rev-vdW-DF2 gives Pt2 Si3 (P63/mmc) a density of states within about 0.2 eV of the Fermi level of 0.312 states/eV per atom.
r2SCAN predicts that Al5 Ir1 (Pmmm) (under biaxial strain of +2.4% in the (010) plane, other dimensions fixed) has a density of states within about 0.2 eV of the Fermi level of 0.345 states/eV per atom, an energy relative to the unstrained cell of 15.40 meV/atom and a mean in-plane stress, positive in tension of 6.482 GPa.